Calculations on CaMgSe2 (space group R3m) with vdW-DF-C09 yield a hole mass (harmonic mean over directions) of 0.376 m_e and an energy relative to the R-3m structure of 79.03 meV/atom. With DFT-PBEsol, we obtain for K2SrCd2S4 (space group C2/m) (remark: doubtful) a hole mass (harmonic mean over directions) of 0.967 m_e. Calculations on ordered Cs0.5K0.5NaTe (space group P-3m1) with DFT-r2SCAN yield a hole mass (harmonic mean over directions) of 0.796 m_e. With DFT (LDA), we obtain for ScCu2AlO4 (space group P-3m1) (remark: doubtful) a hole mass (harmonic mean over directions) of 1.057 m_e. Calculations on YClBr2 (space group C2/m) with TASK yield a hole mass (harmonic mean over directions) of 1.819 m_e. With DFT-PBEsol, we obtain for HgPbS2 (space group Cm) a hole mass (harmonic mean over directions) of 0.446 m_e. Calculations on PbB2GeO6 (space group R-3) with DFT-PBEsol yield a hole mass (harmonic mean over directions) of 1.656 m_e, a shear modulus (Hill average) of 57.29 GPa, a Young's modulus (Hill average) of 150.1 GPa, an elastic constant C11 of 293.4 GPa and an elastic constant C12 of 94.44 GPa. Calculations on Li2SiSe3 (space group Imm2) with SG4 yield a hole mass (harmonic mean over directions) of 0.814 m_e.